Simulation summary

Q: What does HSE06 give for the N-Y pair (N_O–Y_Al) in corundum (Al2O3) (charge 0, spin 1/2, about C1 symmetry, nucleus: Al with 5 O at 1.86 to 2.01 Å and 1 N at 1.99 Å, 1.99 Å from the atom with the most spin) (remark: the isotropic part lacks core polarization)?
A: The isotropic ²⁷Al hyperfine coupling a is -14.5 MHz and the axial ²⁷Al hyperfine coupling b (A∥ = a + 2b) is 1.64 MHz.

Task: estimate the PBEsol on HSE06 geometries result for the Ge-Zr pair (Ge_Al–Zr_Al) in wurtzite AlN (#186) (charge +1, spin 1/2, about Cs symmetry, nucleus: Al with 4 N at 1.87 to 1.93 Å, 3.0 Å from the atom with the most spin) (remark: this charge is never the stable one; the isotropic part lacks core polarization).
Answer: isotropic ²⁷Al hyperfine coupling a 19.4 MHz and axial ²⁷Al hyperfine coupling b (A∥ = a + 2b) 0.21 MHz